Computed values

Compound & System & Theory & Result \\
\hline
homogeneous gas reaction CrO2Cl2 + SiCl2 → CrO2(SiCl3)Cl (bond insertion) & - & ωB97X-D3(BJ) & d(Cr-Cl) for the reacting bond of reactant 1 2.11 Å; Mayer bond order in reactant 1 of the Cr–Cl bond involved in the reaction 1.05; Hirshfeld partial charge on the Cr atom of the first reactant 0.70 e \\
transition structure for formation of CrO2ClI and SiH2ClI via gas-phase ligand exchange of CrO2Cl2 with SiH2I2 & along the singlet reaction coordinate & ωB97X-D3(BJ) & length of the breaking Cr–Cl bond 2.42 Å; Cr–Cl Mayer BO (bond being broken) 0.60; length of the breaking Si–I bond 2.69 Å; Si–I Mayer BO (bond being broken) 0.64; Cr···I separation in the nascent bond 2.63 Å; Mayer bond order of the developing chromium–iodine bond 0.83 \\